Calculated properties

- tantalum(IV) carbide, (001) film, with a thickness of about 9 Å: PBEsol cell length a 3.142 Å, mean nearest-neighbour distance 2.124 Å, distance between the outermost atomic planes 6.762 Å
- TiTaAl6 [Cmmm]: LDA cell length a 5.360 Å, lattice parameter b 8.499 Å, cell length c 5.362 Å
- Remeika phase Co4La3Sn13: PBEsol (remark: doubtful) D(E) averaged from about 0.4 eV below to about 0.4 eV above EF 0.409 states/eV per atom
- Mg2CdZnO4 [P3m1], (11-20) surface, 8.3 Å film: PBE+D3 (remark: doubtful: it includes the strain energy of another functional's geometry) surface energy γ 1.40 J/m²
- rhombohedral cadmium tin sulfide CdSnS3 [R32], Bi_{Sn}, sublattice concentration 1/6: PBEsol cell length a 6.627 Å, cell length c 17.61 Å, mean distance between the dopant and its 6 nearest neighbours 2.739 Å, per-atom volume change ΔV/V0 1.533 %
- orthorhombic GeTe4Zr [Cmc21], (1 1 0)-oriented surface, film thickness 11.6 Å: r2SCAN surface energy γ 0.58 J/m²
- monoclinic IrRh2Al3 intermetallic [C2/m], (0 0 1)-oriented surface, film thickness 6.3 Å: PBE work function 4.71 eV
- hexagonal CCaFKO3 [P-6m2], (11-20)-oriented surface, film thickness 7.6 Å: PBEsol ionization potential (IP) 5.76 eV
- monoclinic tungsten molybdenum silicide WMoSi4 [P21/m], neutral Vac_{Si} (next to 3 Mo, 5 Si and 2 W), calculated in a cell of 24 atoms: r2SCAN average outward breathing displacement of the defect's nearest neighbours -0.015 Å, maximum displacement of a host atom from its unrelaxed position 0.097 Å
- orthorhombic Al2BN3 [Cmc21]: PBEsol max. Γ phonon freq. (computed cell) 910.4 cm⁻¹, mixing enthalpy with respect to P63mc AlN and P63mc BN 151.5 meV/atom
- hexagonal C2MoSi [P63mc]: RPBE (remark: doubtful: it includes the strain energy of another functional's geometry) E_form 0.27 eV per atom
- BN [Fmm2], neutral O interstitial, 24-atom cell, B-rich: rev-vdW-DF2 defect formation energy 1.47 eV
- CdSnO3 [C2/m], neutral Cd vacancy, 30-atom cell, from the pure elements: PBE defect formation energy 4.88 eV
- orthorhombic GeSi3W2 [Amm2], (0 1 0)-oriented surface, film thickness 9.2 Å: PW91 (remark: doubtful) D(E) averaged from about 0.2 eV below to about 0.2 eV above EF 0.501 states/eV per atom
- rhombohedral Ca3La3Cd2 intermetallic [R-3m]: PBE (remark: doubtful: it includes the strain energy of another functional's geometry) E_form -0.07 eV per atom
- trigonal calcium aluminum silicide CaAl2Si2 [P-3m1]: PBE E_form -0.31 eV per atom
- K2Sb2HfS6 [P-3], neutral Sb interstitial, 33-atom cell, from the pure elements: r2SCAN+SOC (remark: doubtful: it includes the strain energy of another functional's geometry) defect formation energy 2.77 eV
- tetragonal CdCu2Se4Si [I-4], Bi_{Cd}, sublattice concentration 1/4: PBEsol substitutional energy 2.23 eV
- orthorhombic Ge2Si4W3 [Fmm2], neutral Vac_{Si} (next to 5 Si and 5 W), 27-atom simulation cell, with respect to the elemental phases: PBEsol defect formation energy 2.81 eV
- M-type lutetium orthotantalate, (0 1 0)-oriented surface, film thickness 16.3 Å: MACE-MPA-0 (machine-learned potential) surface energy γ 1.26 J/m²
- B2NP [P3m1], neutral P-on-B antisite (4-fold site), 36-atom cell, from the pure elements: PBE defect formation energy 5.40 eV
- tetragonal calcium cadmium oxide Ca3CdO4 [P4/mmm], (1 1 0)-oriented surface, film thickness 9.5 Å: PBEsol mean nearest-neighbour distance 2.324 Å, slab thickness d between the centres of the outermost atoms 7.099 Å, shortest interatomic distance 2.316 Å
- trigonal gallium aluminum antimonide GaAl2Sb3 [P3m1], (11-20)-oriented surface, film thickness 8.7 Å: r2SCAN (remark: doubtful: it includes the strain energy of another functional's geometry) surface energy γ 0.61 J/m²
- orthorhombic magnesium zinc oxide Mg2ZnO3 [Immm], (0 0 1)-oriented surface, film thickness 18.1 Å: HSE06 electron affinity 2.58 eV